- nickel interstitial in amorphous LaAlO$_{3}$, charge state +1, E$_{F}$ at midgap, averaged over the lowest-energy site of each cell: HSE06 on r²SCAN geometries (remark: not checked against measurements; a learned potential made the glass) E$_{sol}$ (ref. free Ni atom) -2.95 eV
- cubic tungsten (Im$\bar{3}$m), Mg randomly substituted for W, defect-to-lattice-site ratio 6.0:100, frozen ions, orientationally averaged: PBEsol + Kubo-Greenwood (remark: spin-orbit coupling, which is left out, would probably raise it) ρ$_{res}$ 42.7 micro-ohm cm, concentration-normalised residual resistivity of the defects 7.1 μΩ cm per % of sites
- zirconium-doped GaAs (F-43m) with a dopant concentration of 6.9×10²⁰ atoms/cm³ (3.12% of the gallium replaced), neutral dopants arranged periodically, cell fixed to the undoped r2SCAN cell: r2SCAN meta-GGA (remark: not checked against measurements) calculated shift in band-gap energy when only the dopants' lattice strain is included -0.079 eV
- the reaction SiH3Cl* → SiH3* + Cl* on Si-terminated TaSi2(10-12) precovered with 6.5 I per nm², 1.53 nm² cell: harmonic transition-state theory on optB88-vdW//rev-vdW-DF2 (remark: the same calculation in rev-vdW-DF2 missed its lab check on clean surfaces' barriers; the surface itself rearranges; an adsorbed state may be short-lived; the barrier may be far too high, as the path may not begin at the reactant's lowest pose; the search may have missed a lower arrangement of the layer) log10 of the forward rate constant in s⁻¹ at 200 °C -9.6, log10 of the forward rate constant in s⁻¹ at 300 °C -6.2, log10 of the forward rate constant in s⁻¹ at 400 °C -3.7
- adsorbate-free Al(111), band of the antisymmetric N-C stretch of CH3 bonded to N (mixed with the rock of CH3 bonded to N; the higher in wavenumber of 2 such; one mode per cell) at the reacting site after the step SiMe3* → SiMe2* + Me* (earlier: SiMe3(NMe2) dissociates at its bond to NMe2), 1.1 nm² supercell: r²SCAN+rVV10 (remark: not checked against measurements; the product may have lower forms) surface-normal component of the infrared intensity per cell 0.0 km/mol
- perfect crystal of fluorite NiSi2, uniaxial extension normal to (111), 0 K, transverse dimensions held constant, no shearing, minimal periodic cell forbids slip, + = tension: RPBE normal stress at 0% elongation -0.1 GPa, normal stress at 3% elongation 6.2 GPa, normal stress at 6% elongation 10.7 GPa, normal stress at 9% elongation 13.8 GPa, normal stress at 12% elongation 16.1 GPa, normal stress at 15% elongation 18.0 GPa
- wurtzite gallium nitride (P6$_{3}$mc), Mn replacing Ga next to Sn replacing Ga (Mn$_{Ga}$–Sn$_{Ga}$), charge +1, spin 2, about C1 symmetry, nucleus: Mn with 4 N at 1.94 to 2.06 Å, part of the defect and with the most spin: HSE06 hybrid DFT local spin population from Voronoi analysis 3.819 electrons, atomic s spin population ρ$_{s}$ (PAW sphere) 0.027 electrons, p-orbital spin population in the atom's PAW sphere 0.053 electrons, d-orbital spin population in the atom's PAW sphere 3.648 electrons
- α-quartz SiO$_{2}$(0001) with a geminal silanol density of 9.7 nm⁻², O atom (in a molecule with no bond to the surface; bonded to H and C; donating an H bond to O) of intact adsorbed acetic acid, coverage = 0.70/nm2: r²SCAN on r²SCAN+rVV10 geometries ground-state QTAIM charge of O -1.23 e, q$_{Bader}$(O) with the core hole (hole charge included) -0.72 e, number of electrons gained by the adsorbate on core-hole formation from Bader analysis, which overestimates the charge transfer 0.11